First-principles data

| Crystal | Space group | Method | Remark | Result |
|---|---|---|---|---|
| YAsSe | I4/mmm | r2SCAN | - | absorption cross section per unit volume of a small sphere in water from 400 to 700 nm 22 μm²/μm³; absorption cross section per unit volume of a small sphere in water from 700 to 1350 nm 4.5 μm²/μm³ |
| Pd9ZnAl2 | P4/mmm | r2SCAN | - | real part of the dielectric constant at a wavelength of 633 nm -2.3; imaginary dielectric function ε<sub>2</sub>(633 nm) 30 |
| Nb<sub>3</sub>SeS<sub>3</sub> | P6<sub>3</sub>/m | r2SCAN | - | Drude plasma frequency 1.60 eV; Fermi velocity v<sub>F</sub> (rms) 2.08 ×10⁵ m/s; ρ·λ 45.0 ×10⁻¹⁶ Ω m²; lowest free-carrier plasma energy 0.76 eV; highest plasma frequency ω<sub>p</sub> in any direction 2.55 eV; product of bulk resistivity and mean free path (ρ<sub>0λ</sub>) along the optimal axis 19.0 ×10⁻¹⁶ Ω m² |
| ScMgZrAg | P4mm | r2SCAN | metallic, and in good metals electrons carry most of the heat | bulk modulus divided by modulus of rigidity 2.08; longitudinal speed of sound 4.68 km s⁻¹; v<sub>t</sub> 2.54 km s⁻¹; mean sound speed 2.83 km s⁻¹; T<sub>D</sub> 305 K; minimum lattice contribution to the thermal conductivity 0.71 W m-1 K-1 |
| SrRh<sub>2</sub>Cu<sub>4</sub> | I4/mmm | r2SCAN | - | strontium 4d density of states at the Fermi energy per eV per strontium atom 0.40; rhodium 4d density of states at the Fermi energy per eV per rhodium atom 0.85; copper 3d density of states at the Fermi energy per eV per copper atom 0.15 |
| Ba2(BO3)Cl | P-3m1 | r2SCAN | - | Cl 3p orbital occupancy per atom 5.8; normalized first moment of the occupied Cl 3p projected density of states about the VBM -2.81 eV |
| MgZr<sub>2</sub>S<sub>4</sub> | P2/m | r2SCAN | - | reflectance at 450 nm 32 %; reflectance at 550 nm 16 %; reflectance at 633 nm 9 %; reflectance at 650 nm 12 % |
| Y<sub>6</sub>As<sub>2</sub>TeSe<sub>3</sub> | C2/m | HSE06 | - | calculated E<sub>gap</sub> 0.0 eV |
| Ag<sub>2</sub>Nb<sub>4</sub>O<sub>11</sub> | Cc | r²SCAN + SOC | - | magnitude of the valence-band spin splitting 8 meV; conduction-electron spin splitting 7 meV; spin-splitting parameter α of the conduction band 0.09 eV Å |
| Rh<sub>5</sub>Sb | Cmmm | r2SCAN | - | unscreened plasma energy of the conduction electrons 4.23 eV; minimum unscreened plasma energy over polarizations 3.14 eV; lowest bulk plasmon energy 23.72 eV; plasmonic FOM (−Re ε/Im ε) at 633 nm 0.44; total solar absorptance of an opaque surface 29 %; light transmittance τ<sub>v</sub> of a 10 nm layer 15 % |
| Ca<sub>2</sub>Pt<sub>3</sub>In | R-3m | r2SCAN | - | mean net atomic charge of Ca from Bader analysis 1.39 e; mean net atomic charge of Pt from Bader analysis -1.06 e; mean net atomic charge of In from Bader analysis 0.40 e |
| KYPdCl6 | P312 | r²SCAN+rVV10 | - | calculated minimum direct band gap 1.56 eV |
| Pb<sub>2</sub>Pt<sub>3</sub>O<sub>8</sub> | C2/m | r²SCAN+rVV10 shifted to the HSE06 gap | - | calculated blueshift of the absorption onset from the bandgap 0.37 eV; energy at which direct absorption first reaches 10 per micrometre 2.48 eV; coefficient of direct absorption for 589 nm light 0.00 per μm; theoretical maximum power conversion efficiency of a 0.5 μm thick solar cell from direct absorption 11.6 % |
| AgGaTe<sub>2</sub> | R3m | r²SCAN+rVV10 | - | CIELAB lightness 58; colour parameter a* 0.00; colour coordinate b* -7; metric chroma C*<sub>ab</sub> 7 |
| BiAlO<sub>3</sub> | Pcca | r2SCAN | - | average volume of bismuth atoms by Bader partitioning 18.5 Å^3; average volume of aluminum atoms by Bader partitioning 3.6 Å^3; average volume of oxygen atoms by Bader partitioning 14.9 Å^3 |
| SrNiF<sub>4</sub> | P2<sub>1</sub>/c | r²SCAN+U | - | Ni quadrupolar coupling constant C<sub>Q</sub> (absolute value) 6.19 MHz; highest Ni NQR frequency 3.12 MHz |